{"formula": "MgSiO3", "sg": "C2/m, monoclinic", "xc": "PBE+D3(BJ)", "remark": "doubtful: it includes the strain energy of another functional's geometry", "formation energy per atom [eV per atom]": -2.68, "observed": "MgSiO3 (enstatite, Pbca): formation enthalpy -1548.9 kJ/mol (298 K)"}